According to r²SCAN, Sn substituting for P (site 2 of 5) in Ga4Al4P5As3 [Cm] (1 in 10) has a lattice constant a of 26.03 Å, a lattice constant b of 3.938 Å, a lattice constant c of 6.830 Å, a mean distance from the doped site to its 4 nearest neighbours of 2.580 Å and a change in volume per atom of 2.356 %.